Simulation summary

Compound; Space group; System; Method; Ionization potential [eV]
ordered Cd0.5Zn0.5S (110); Pmc21; 10.2 Å film; r2SCAN+D3(BJ)-ATM; 6.15
hexalithium uranate (10-11); R-3m; 15.5 Å film; HSEsol; 5.78
NbAgCs2S4 (010); Fddd; 10.6 Å film; r²SCAN; 4.85
Cu2HgGeS3Te; Cm; (010) surface, 4.0 Å film; HISS+SOC; 6.50